GeSi5N8 (space group I-4), neutral N vacancy (next to 3 Si), 28-atom cell
functional: PBEsol+D3
calculated widest DOS gap near the Fermi level EF: 1.306 eV
calculated HOMO-LUMO energy gap ΔEHL: 0.043 eV

double perovskite Y2CoMnO6, (010) surface, t_film = 11.1 Å
functional: AM05
DOS near EF (about ±0.2 eV): 0.601 states/eV per atom
spin polarisation of the electronic states near the Fermi level: -86.13 %
maximum local spin moment: 2.781 Bohr magnetons